formula & symmetry & functional & remark & highest phonon wavenumber at q = 0 (without LO–TO splitting) [cm⁻¹] \\
\hline
Sm2MnTiO6 & No. 14 & r2SCAN+U & without LO-TO splitting & 670 \\
B2 ZrRu & Pm-3m & r2SCAN meta-GGA & without LO-TO splitting & 188 \\
SnTa(PO4)3 & No. 161 & r2SCAN meta-GGA & has imaginary modes; without LO-TO splitting & 1291 \\
Y2BiFeO7 & No. 74 & r2SCAN+U & has imaginary modes; without LO-TO splitting & 683 \\